Simulation summary

When Se at the O position in ScCuOS in R-3m (substitution level 1/8) is calculated with r2SCAN+D3(BJ)-ATM, the calculated widest gap near the Fermi level is 1.112 eV and the calculated gap between filled and empty levels is 1.112 eV.

We ran PBEsol on a film, in (100) orientation, of Hf5C4N (t_film ≈ 11 Å, surface ∥ parent {310}_cubic) and found that its density of states within about 0.2 eV of the Fermi level is 0.138 states/eV per atom.

When a neutral Zr vacancy defect (site 2 of 2) in Zr3Ta5C8 in C2/m (48-atom supercell) is calculated with r2SCAN+SOC, the density of states within about 0.4 eV of the Fermi level is 0.248 states/eV per atom.

We ran HSE06 on Nb2CN in Imm2 and found that its calculated band gap is 0.00 eV.

We ran EV93 on Sr2ZnO2I2 in I4/mmm and found that its mean electronic relative permittivity is 4.067, its long-wavelength refractive index (mean over directions) is 2.017 and its birefringence (extraordinary less ordinary index) is -0.043.

When a neutral Sc vacancy defect in Sc3RuCoGa4 in P3 (27-atom supercell) is calculated with HSE06, the density of states within about 0.4 eV of the Fermi level is 0.423 states/eV per atom.

We ran MS-B86bl on an ultrathin sheet of AuSb2S2 in P21/m (1 monolayer) (remark: doubtful: the k-mesh, or the interpolation on it, may be too coarse) and found that its density of states within about 0.2 eV of the Fermi level is 0.208 states/eV per atom.

When Co2Cu5Al in R-3m is calculated with EAM (force field), the bulk modulus is 100 GPa.

When SrCaO2 in P4/mmm is calculated with DD-r2SCANH, the calculated widest gap near the Fermi level is 6.314 eV and the calculated gap between filled and empty levels is 6.314 eV.

When Ba4PBiO in I4mm is calculated with HSE06, the calculated band gap is 1.15 eV.

We ran HSE06 on the (110) surface of TaRuO4 in I41md (7.2 Å thick) (remark: doubtful) and found that its calculated band gap is 1.08 eV.

We ran r2SCAN on HfSi2C3 in Imm2 and found that its calculated band gap is 0.74 eV.